Calculated properties

At the r2SCAN+rVV10 level, a SnO/MgAl₂Se₄ heterobilayer shows an interlayer adhesion energy of 9.89 meV/Å², an interface spacing of 4.00 Å and an interfacial dipole of 0.0560 eV.

At the r2SCAN+rVV10 with HSE06 band edges level, an InAs(110) (F4̄3m)/ZnS(110) (F4̄3m) junction shows a barrier height for holes going from InAs to ZnS of 1.41 eV and a barrier height for electrons going from ZnS to InAs of -1.70 eV.

At the r2SCAN+rVV10 level, the Al(100) (Fm3̄m)/KMgF₃(100) (Pm3̄m) interface (remark: this method failed a lab check: work of separation) shows an interface separation energy of 0.364 J m-2.

At the r2SCAN+rVV10 with HSE06 band edges level, monolayer PbI₂/Os(101̄0) (remark: the sheet didn't stay whole; this method failed a lab check: a barrier's change between two contacts, against spectra) shows a Schottky barrier Φ_p of 1.53 eV.

According to r2SCAN+rVV10 with HSE06 band edges, a RbTmS₂(101̄4) (R3̄m)/CuInSe₂(110) (I4̄2d) junction (remark: 4f levels left out) has a barrier height for holes going from RbTmS₂ to CuInSe₂ of -1.12 eV and a barrier height for electrons going from CuInSe₂ to RbTmS₂ of 1.32 eV.

At the r2SCAN+rVV10 with HSE06 band edges level, HoS(100) (Fm3̄m) deposited on CuAlTe₂(001) (I4̄2d) (remark: this method failed a lab check: a barrier's change between two metals on one substrate; 4f levels left out) shows a Schottky barrier Φ_n of 1.61 eV and a Schottky barrier Φ_p of 0.504 eV.

According to r2SCAN+rVV10, P-62m TaN(10-11) on Pnma CaZrO3(100) (remark: this method failed a lab check: work of separation) has an interface separation energy of 2.21 J m-2.

At the r2SCAN+rVV10 level, the BaTiSi₃O₉(0001) (P6̄c2)/TiO₂(110) (P4₂/mnm) interface shows an interface separation energy of 2.31 J m-2, a shortest interatomic distance across the interface of 1.65 Å and an interfacial dipole of 0.252 eV.

At the r2SCAN+rVV10 level, Fm-3m Au(111) on R-3 MgPSe3(0001) (remark: this method failed a lab check: work of separation) shows an interface separation energy of 0.472 J m-2.

At the r2SCAN+rVV10 with HSE06 band edges level, Ta₂C(011̄1) (P3̄m1) deposited on BaTiO₃(010) (Amm2) (remark: this method failed a lab check: a barrier's change between two metals on one substrate) shows a Schottky barrier Φ_n of 0.0954 eV and a Schottky barrier Φ_p of 3.42 eV.

According to r2SCAN+rVV10 with HSE06 band edges, a MgO(100) (Fm3̄m)/BN(0001) (P6₃/mmc) junction has a barrier height for holes going from MgO to BN of 0.403 eV and a barrier height for electrons going from BN to MgO of 1.58 eV.

At the r2SCAN+rVV10 level, the MoP(101̄0) (P6̄m2)/Ca₃SnO(100) (Pm3̄m) interface (remark: this method failed a lab check: work of separation) shows an interface separation energy of 1.39 J m-2.